When an In atom (bonded to 5 O at 2.04 to 2.15 Å) in amorphous oxide with a metal composition of In:Ga:Zn = 10:1:1 (defect-free, quenched sample 5) is calculated with LAK on r2SCAN geometries (remark: such values missed their lab check, which had only other elements; a learned potential made the glass), the quadrupole coupling C_Q of ¹¹⁵In is 164 MHz.

When F out-diffusion at the N-terminated ε-TaN(101̄1) surface (the most weakly bound atom of an adsorbed layer of 4.8 F atoms/nm² (4 per cell), with the others left on the surface, from its most stable site 2.15 to 4.3 Å deep to that up to 2.15 Å deep) is calculated with r2SCAN+rVV10 on rescaled rev-vdW-DF2 geometries (remark: not checked against measurements; the saddle leads to a state with a displaced host atom), the overall barrier (without zero-point energy) is 1.39 eV.

When Mn-doped wurtzite ZnO with Mn on 8.33% of cation sites (stress-free, one quasi-random Zn44Mn4O48 cell, lowest unconstrained path found for polarization reversal in 48 formula units) is calculated with HSE06 on r2SCAN+rVV10 geometries (remark: not checked against measurements; a structure has almost no gap, so the k-mesh may be too coarse), the switching barrier is 54.3 meV per formula unit.

We ran r2SCAN+rVV10 on a tetragonal PbZr₀.₅Ti₀.₅O₃(001) thin film (space group P4mm) with nickel (001) top and bottom electrodes shorted together (16 cation planes thick, ending in (Zr,Ti)O2 below and PbO above, ordered alloy, fcc Ni strained to fit the film, single domain, polarized toward the top interface) (remark: not checked against measurements) and found that its out-of-plane zero-field polarization of the structure in the film's middle is 81.9 μC/cm², its electric displacement field in the film's middle is 81.1 μC/cm², its out-of-plane strain in the film's middle (relative to the bulk at the same in-plane lattice) is -0.2 % and its mean out-of-plane polar cation-anion offset in the bulk is 0.42 Å.